First-principles data

1. In3P2Sb in Imm2: PBEsol V/N 28.1 Å³/atom
2. TaMnSi4 in C2/m, (100) surface, 3.9 Å film: PBE density of states N(E) averaged over approximately EF ± 0.2 eV 0.749 states/eV per atom, spin polarization ratio near the Fermi energy 18.28 %, maximum local spin moment 1.504 μB
3. wurtzite CdSe in P63mc, (10-10) surface, 14.9 Å film: HSE06@PBE theoretical Eg 1.81 eV [observed: bulk CdSe (P63mc): band gap = 1.8 eV (295 K)]
4. tetragonal N5Nb4Ta in I4/m, (001)-oriented surface, slab thickness = 6.5 Å: PBEsol average nearest-neighbor distance 2.129 Å, slab thickness between the outermost nuclei 4.596 Å, shortest interatomic distance 2.046 Å